cubic niobium nitride (NbN) [Fm3̄m], compressive loading in the [111] direction, uniaxial stress state by r2SCAN (remark: in r2SCAN the structure is unstable, or nearly so, even before it's strained) => separation of the niobium–nitrogen neighbours most extended by the load at 10% applied compressive strain 2.196 Å, separation of the niobium–nitrogen neighbours most extended by the load at 12% applied compressive strain 2.196 Å, separation of the niobium–nitrogen neighbours most extended by the load at 14% applied compressive strain 2.200 Å, separation of the niobium–nitrogen neighbours most extended by the load at 16% applied compressive strain 2.205 Å, separation of the niobium–nitrogen neighbours most extended by the load at 17.3% applied compressive strain 2.208 Å, separation of the niobium–nitrogen neighbours most extended by the load at 18% applied compressive strain 2.210 Å